compound & system & theory & remark & result \\
\hline
cubic-derived (Fm-3m) HfO$_2$ (111) film with 5 layers of metal ions and vacuum on both sides & after adsorption of 2 H$_2$O per 44 Å² on each of the two surfaces & r²SCAN+rVV10 & not checked against measurements; the film left that phase as it relaxed, and what it became depends on the search & average bond distance in metal layer 1 counting inward from the surface (mean of top and bottom) 2.113 Å; average bond distance in metal layer 2 counting inward from the surface (mean of top and bottom) 2.118 Å; average bond distance in metal layer 3 counting inward from the surface (mean of top and bottom) 2.120 Å \\
the gas-phase dissociative ionization e⁻ + TaF5(thf) → TaF5⁺ + THF + 2 e⁻ & thf: tetrahydrofuran & r²SCAN-D4//ωB97X-D3(BJ) & not checked against measurements & reaction threshold energy from thermochemistry at 0 K 14.58 eV \\